Calculated properties

trigonal CsVMo2O8 (cesium vanadium molybdenum oxide) (space group P-3m1, trigonal) | r2SCAN (remark: the magnetic order is undecided) | magnetic moment 0.17 Bohr magnetons per atom